First-principles data

Br-covered Si(001)-2×1, neutral Te atom on Si's site, 2.36 nm² cell by r2SCAN+rVV10 (remark: includes a rearrangement of the surface) → mean length of the Te atom's bonds to the host (in the third atomic layer (under a dimer row)) 2.58 Å